Simulation summary

ferroelectric orthorhombic HfO2, Mg-N pair (Mg_Hf–N_O), charge +2, spin 1/2, on the O site with 3 Hf at a mean 2.10 Å, about C1 symmetry, nucleus: O with 1 N at 1.34 Å, 1 Mg at 2.09 Å and 2 Hf at 2.39 to 2.83 Å, 1.34 Å from the atom with the most spin by PBEsol on HSE06 geometries (remark: the electron may be partly the host's own) → ¹⁷O Fermi contact term -10.1 MHz, electron–nuclear dipolar coupling constant T for ¹⁷O (A∥ = A_iso + 2T) -35.1 MHz, ¹⁷O NQCC -11.4 MHz, integrated spin magnetization in the atom's Voronoi volume 0.203 electrons
monoclinic ZrO2 (space group P21/c), Zr-site Ni (Ni_Zr), charge +2, spin 1, about C1 symmetry, nucleus: O with 1 Ni at 1.92 Å and 2 Zr at 2.38 to 2.55 Å, with the most spin by DFT-HSE06 (remark: a lower, rearranged state exists) → ¹⁷O Fermi contact term -31.4 MHz, electron–nuclear dipolar coupling constant T for ¹⁷O (A∥ = A_iso + 2T) -64.6 MHz, ¹⁷O NQCC -12.9 MHz, electric field gradient asymmetry parameter 0.73, integrated spin magnetization in the atom's Voronoi volume 0.962 electrons, s-orbital spin population in the atom's PAW sphere 0.015 electrons
alpha-Al2O3 (space group R-3c), Mn on Al's site, charge 0, spin 2, about C1 symmetry, nucleus: O with 3 Al at 1.88 to 2.01 Å and 1 Mn at 1.95 Å, 1.95 Å from the atom with the most spin by PBEsol on HSE06 geometries → ¹⁷O Fermi contact term 0.62 MHz, electron–nuclear dipolar coupling constant T for ¹⁷O (A∥ = A_iso + 2T) 1.57 MHz, ¹⁷O NQCC 2.69 MHz, integrated spin magnetization in the atom's Voronoi volume 0.002 electrons
β-Ga2O3 (space group C2/m), In-vacancy pair (In_Ga–Va_Ga), charge -1, spin 1, on the Ga site with 4 O at a mean 1.84 Å and the Ga site with 6 O at a mean 2.00 Å, about Cs symmetry, nucleus: O with 4 Ga at 1.87 to 2.10 Å, 9.73 Å from the atom with the most spin, mean of 2 alike by DD-PBE0 on HSE06 geometries → ¹⁷O Fermi contact term -2.37 MHz, electron–nuclear dipolar coupling constant T for ¹⁷O (A∥ = A_iso + 2T) -2.39 MHz, ¹⁷O NQCC -2.28 MHz, integrated spin magnetization in the atom's Voronoi volume 0.024 electrons
rutile GeO2, Ge-site Zn (Zn_Ge), charge +1, spin 3/2, about C2h symmetry, nucleus: O with 2 Ge at 1.86 Å and 1 Zn at 1.95 Å, 2.84 Å from the atom with the most spin, mean of 2 alike by r²SCAN on HSE06 geometries (remark: in a test radical the isotropic part was over 25% off the all-electron value) → ¹⁷O Fermi contact term -8.92 MHz, electron–nuclear dipolar coupling constant T for ¹⁷O (A∥ = A_iso + 2T) -3.62 MHz
rutile SnO2 (space group P42/mnm), Nb-Zn pair (Nb_Sn–Zn_Sn), charge 0, spin 1/2, about Cs symmetry, nucleus: O with 2 Sn at 2.14 to 2.17 Å and 1 Zn at 2.27 Å, with the most spin by DFT-HSE06 → ¹⁷O Fermi contact term -51.3 MHz, electron–nuclear dipolar coupling constant T for ¹⁷O (A∥ = A_iso + 2T) -134 MHz, ¹⁷O NQCC -14.0 MHz, electric field gradient asymmetry parameter 0.37, integrated spin magnetization in the atom's Voronoi volume 0.921 electrons, s-orbital spin population in the atom's PAW sphere 0.013 electrons
zircon-type HfSiO4, B-Ti pair (B_Si–Ti_Hf), charge 0, spin 1/2, about Cs symmetry, nucleus: O with 1 Ti at 2.03 Å, 1 B at 2.27 Å and 1 Hf at 2.31 Å, with the most spin by r²SCAN on HSE06 geometries (remark: a lower, rearranged state exists; in a test radical the isotropic part was over 25% off the all-electron value) → ¹⁷O Fermi contact term -96.5 MHz, electron–nuclear dipolar coupling constant T for ¹⁷O (A∥ = A_iso + 2T) -129 MHz
alpha-quartz SiO2 (space group P3221), Hf on Si's site next to N on O's site, charge +1, spin 1, about C1 symmetry, nucleus: O with 1 Si at 1.61 Å and 1 Hf at 1.91 Å, 2.78 Å from the atom with the most spin by r²SCAN on HSE06 geometries (remark: in a test radical the isotropic part was over 25% off the all-electron value) → ¹⁷O Fermi contact term -5.85 MHz, electron–nuclear dipolar coupling constant T for ¹⁷O (A∥ = A_iso + 2T) -2.22 MHz
ordered Hf0.5Zr0.5O2 (space group Pc), N-Y pair (N_O–Y_Zr), polar orthorhombic phase, Hf and Zr in alternate (001) planes, charge +1, spin 1/2, on the O site with 2 Hf and 1 Zr at a mean 2.11 Å, about C1 symmetry, nucleus: O with 1 N at 1.36 Å, 1 Hf at 2.10 Å and 1 Zr at 2.26 Å, 1.36 Å from the atom with the most spin by DFT-HSE06 → ¹⁷O Fermi contact term -22.6 MHz, electron–nuclear dipolar coupling constant T for ¹⁷O (A∥ = A_iso + 2T) -40.1 MHz, ¹⁷O NQCC -10.6 MHz, electric field gradient asymmetry parameter 0.46, integrated spin magnetization in the atom's Voronoi volume 0.223 electrons, s-orbital spin population in the atom's PAW sphere 0.004 electrons